| crystal | system | functional | remark | result |
|---|---|---|---|---|
| RuHOF$_3$* + H* -> RuOF$_3$* + H$_2$* on Ru (0001) | - | harmonic transition-state theory on r²SCAN+rVV10//rev-vdW-DF2 | the same calculation in rev-vdW-DF2 missed its lab check on barriers; further bonds break past the saddle | log10 of the forward rate constant in s⁻¹ (200 °C, per site at unit coverages) 4.9; log10 of the forward rate constant in s⁻¹ (300 °C, per site at unit coverages) 6.6; log10 of the forward rate constant in s⁻¹ (400 °C, per site at unit coverages) 7.8; log10 of the backward rate constant in s⁻¹ (300 °C, per site at unit coverages) 7.8 |
| reaction Ni(Me-amd)* → Ni(CH3NC(CH3)NCH2)* + H* on Ni/Si-terminated NiSi(111) | Me-amd: N,N'-dimethylacetamidinate | harmonic transition-state theory on optB88-vdW//rev-vdW-DF2 | the same calculation in rev-vdW-DF2 missed its lab check on barriers; the barrier may be too low, as DFT didn't follow the whole path | log10 of the forward rate constant in s⁻¹ (200 °C) -0.8; log10 of the forward rate constant in s⁻¹ (300 °C) 1.6; log10 of the forward rate constant in s⁻¹ (400 °C) 3.3; log10 of the backward rate constant in s⁻¹ (300 °C, per site at unit coverages) -2.4 |
| cyclo[C(CHCH)CHCHCHCH](ads) + O(ads) → cyclo[C(CHC)CHCHCHCH](ads) + OH(ads) on Mo(110) | - | harmonic transition-state theory on RPBE//rev-vdW-DF2 | - | log10 of the forward rate constant in s⁻¹ (200 °C, per site at unit coverages) -0.2; log10 of the forward rate constant in s⁻¹ (300 °C, per site at unit coverages) 2.1; log10 of the forward rate constant in s⁻¹ (400 °C, per site at unit coverages) 3.8; log10 of the backward rate constant in s⁻¹ (300 °C, per site at unit coverages) 9.8 |
| bond scission of adsorbed Al(CH$_3$)Cl that gives Al(CH$_3$)* and Cl* on copper (111) | - | harmonic transition-state theory on optB88-vdW//rev-vdW-DF2 | the same calculation in rev-vdW-DF2 missed its lab check on barriers; the saddle has no imaginary mode on a rigid slab | log10 of the forward rate constant in s⁻¹ (200 °C) 9.2; log10 of the forward rate constant in s⁻¹ (300 °C) 9.7; log10 of the forward rate constant in s⁻¹ (400 °C) 10.1; log10 of the backward rate constant in s⁻¹ (300 °C, per site at unit coverages) 12.1 |
| SiCl* + H* → HCl* + Si* on Ir(111) | - | harmonic transition-state theory on RPBE//rev-vdW-DF2 | - | log10 of the forward rate constant in s⁻¹ (200 °C, per site at unit coverages) -6.8; log10 of the forward rate constant in s⁻¹ (300 °C, per site at unit coverages) -3.4; log10 of the forward rate constant in s⁻¹ (400 °C, per site at unit coverages) -0.9; log10 of the backward rate constant in s⁻¹ (300 °C, per site at unit coverages) 11.9 |
| the reaction chain-C6* → 2 CCC* on Al-terminated Al3Ti(110) | chain-C6: a chain of bare carbon atoms | harmonic transition-state theory on RPBE//rev-vdW-DF2 | the surface itself rearranges | log10 of the forward rate constant in s⁻¹ (200 °C) 9.3; log10 of the forward rate constant in s⁻¹ (300 °C) 9.9; log10 of the forward rate constant in s⁻¹ (400 °C) 10.3; log10 of the backward rate constant in s⁻¹ (300 °C, per site at unit coverages) -7.1 |
| reaction Al(hfac)(CH3)* → Al(CH3)* + hfac* on Rh(211) | hfac: hexafluoroacetylacetonate | harmonic transition-state theory on optB88-vdW//rev-vdW-DF2 | the same calculation in rev-vdW-DF2 missed its lab check on barriers | log10 of the forward rate constant in s⁻¹ (200 °C) 1.4; log10 of the forward rate constant in s⁻¹ (300 °C) 3.6; log10 of the forward rate constant in s⁻¹ (400 °C) 5.2; log10 of the backward rate constant in s⁻¹ (300 °C, per site at unit coverages) 8.9 |
| the reaction Al(C2H5)(dmap)* → Al(dmap)* + C2H5* on Al-terminated θ-CuAl2(001) | dmap: 1-dimethylamino-2-propoxide | harmonic transition-state theory on rev-vdW-DF2 | this method missed its lab check on barriers | log10 of the forward rate constant in s⁻¹ (200 °C) 6.9; log10 of the forward rate constant in s⁻¹ (300 °C) 7.8; log10 of the forward rate constant in s⁻¹ (400 °C) 8.4; log10 of the backward rate constant in s⁻¹ (300 °C, per site at unit coverages) 9.1 |
| SiCH2CHCH2(ads) → CH2CHCH2(ads) + Si(ads) on Ni-terminated δ-Ni2Si(100) (axes b < a < c) | - | harmonic transition-state theory on RPBE//rev-vdW-DF2 | - | log10 of the forward rate constant in s⁻¹ (200 °C) 1.9; log10 of the forward rate constant in s⁻¹ (300 °C) 3.9; log10 of the forward rate constant in s⁻¹ (400 °C) 5.3 |
| RuCl(CO)* → RuCl* + CO* on I-precovered, Al-terminated RuAl(100) (5.6 I/nm²) | lateral cell area: 1.07 nm² | harmonic transition-state theory on optB88-vdW//rev-vdW-DF2 | the same calculation in rev-vdW-DF2 missed its lab check on clean surfaces' barriers; the barrier may be too high, as the path starts above the reactants' lowest state; the saddle has no imaginary mode on a rigid slab; the surface itself rearranges | log10 of the forward rate constant in s⁻¹ (200 °C) -6.2; log10 of the forward rate constant in s⁻¹ (300 °C) -2.9; log10 of the forward rate constant in s⁻¹ (400 °C) -0.5 |
| SiH$_3$SiHSiH$_3$* dissociation to SiH$_3$SiH* + SiH$_3$* on Si-terminated MoSi$_2$(112) (tetragonal phase) | - | harmonic transition-state theory on rev-vdW-DF2 | this method missed its lab check on barriers; the saddle is mainly another motion than the bond's breaking | log10 of the forward rate constant in s⁻¹ (200 °C) 6.4; log10 of the forward rate constant in s⁻¹ (300 °C) 7.4; log10 of the forward rate constant in s⁻¹ (400 °C) 8.1; log10 of the backward rate constant in s⁻¹ (300 °C, per site at unit coverages) 3.2 |
| elementary step COOH* + * → CO* + OH* on Si-terminated TiSi$_2$(111) in the C54 phase | - | harmonic transition-state theory on rev-vdW-DF2 | this method missed its lab check on barriers | log10 of the forward rate constant in s⁻¹ (200 °C) 7.3; log10 of the forward rate constant in s⁻¹ (300 °C) 8.5; log10 of the forward rate constant in s⁻¹ (400 °C) 9.4; log10 of the backward rate constant in s⁻¹ (300 °C, per site at unit coverages) -3.1 |